Simulation summary

Ga4Au4Sc2YLa (space group No. 12) / PET-MAD-S 1.6 (machine-learned potential) / compression modulus: 87 GPa
Sn3GeSi (space group No. 160) / PBEsol / compression modulus: 52 GPa
SrBaTe2O8 (space group No. 148) / PBEsol / compression modulus: 40 GPa
Ga5InSb6 (space group No. 156) / PBEsol / compression modulus: 49 GPa
Ta2ZrHfN2 (space group No. 74) / PET-OMat-S (machine-learned potential) / compression modulus: 207 GPa
Sn2Pd (space group No. 225) / LDA / compression modulus: 101 GPa
Al3As2Sb (space group No. 119) / PBEsol / compression modulus: 65 GPa
InCuNiPd (space group No. 119) / MACE-MPA-0 (machine-learned potential) / compression modulus: 133 GPa
AlNi4Sc (space group No. 65) / HSE06 / compression modulus: 157 GPa
Al2GaIn5O12 (space group No. 1) / PBEsol / compression modulus: 173 GPa
Li6Cl2I3Br (space group No. 1) / PBEsol / compression modulus: 19 GPa
Nb3TaTi2 (space group No. 65) / HSE06 / compression modulus: 152 GPa
Nb2Ta3TiN6 (space group No. 155) / PET-OMat-S (machine-learned potential) / compression modulus: 322 GPa
TlNa2PO4 (space group No. 121) / SevenNet-l3i5+D3(BJ) (machine-learned potential) / compression modulus: 54 GPa
LaYNi4In2 (space group P-6m2) / PBEsol / compression modulus: 84 GPa
AuNi5 (space group No. 123) / EAM (force field) / compression modulus: 151 GPa
Pd2CoAu (space group P4/mmm) / HSE06 / compression modulus: 130 GPa
rock-salt YS (space group Fm-3m) / PET-OMAD-S (machine-learned potential) / compression modulus: 96 GPa; vs lab value: bulk modulus 96.95 GPa
Al2BaSi2 (space group No. 164) / PET-OMat-S (machine-learned potential) / compression modulus: 51 GPa
TlKS (space group No. 11) / LDA / compression modulus: 23 GPa
BaSrAuAg (space group F-43m) / PBEsol / compression modulus: 36 GPa
BeCd3ZnTe5 (space group R3m) / PBEsol / compression modulus: 45 GPa
Ca3Ga2As4 (space group C2/c) / PET-OMat-S (machine-learned potential) / compression modulus: 46 GPa
Sc2ZrTiCu8 (space group I4/mmm) / PET-OMat-S (machine-learned potential) / compression modulus: 114 GPa
Sb4Te4SeS3 (space group No. 1) / PET-OMAD-S+D3(BJ) (machine-learned potential) / compression modulus: 42 GPa
SnSi3Ge6 (space group No. 8) / PBEsol / compression modulus: 71 GPa
Ga3InSb3As (space group No. 8) / PET-OMAD-S (machine-learned potential) / compression modulus: 48 GPa
GeSi4C4Sn (space group No. 82) / PET-OMat-S+D3(BJ) (machine-learned potential) / compression modulus: 158 GPa
BiHg2Ba4AsSb2 (space group No. 6) / PBEsol / compression modulus: 33 GPa
Ti3HfCN3 (space group No. 221) / HSE03 / compression modulus: 292 GPa
MnZnP (space group No. 129) / PBEsol (remark: doubtful: it relaxed to a cell whose proportions differ from the given one's by over 8%) / compression modulus: 159 GPa
Cr2In (space group I4/mmm) / PET-OMat-S (machine-learned potential) / compression modulus: 85 GPa